Calculated properties

compound	space group	functional	mean nearest-neighbour (NN) separation for beryllium [Å]	mean nearest-neighbour (NN) separation for magnesium [Å]
monoclinic MgBe₂Hg₉S₆Te₆	Cm	r2SCAN	2.068	2.406